Computed values

We ran AM05 on Cd2SSe [P-4m2, tetragonal] (remark: doubtful: it includes the strain energy of another functional's geometry) and found that its enthalpy of mixing ΔH_mix from the F-43m end members CdS and CdSe is 6.148 meV per atom.
We ran GGA-PBE on the (010) surface plane of hafnium zirconium oxide (HfZrO4) [P2_1/m, monoclinic] (3.6 Å thick layer) and found that its ionization potential (IP) is 6.21 eV.